DFT results

formula & case & method & remark & result \\
\hline
adsorbed CH$_{3}$C(CH$_{2}$)NC on Ni(111) & - & r2SCAN+rVV10//rev-vdW-DF2 & the same calculation in rev-vdW-DF2 missed its lab check & formation energy (against CH4(g), NH3(g) and H2(g)) 4.84 eV \\
a Si vacancy near the interface of pseudomorphic Si0.5Ge0.5 on Si(001) & 2.1 Å into the Si0.5Ge0.5 from interface 1, at a site bonded to 2 Ge + 2 Si, Fermi level at the VBM of Si0.5Ge0.5, against Si & hybrid DFT (HSE06) & one site in one model; a nearby site is lower; a lower state of another sort isn't counted; not checked against measurements & formation energy (charge 0) 3.32 eV \\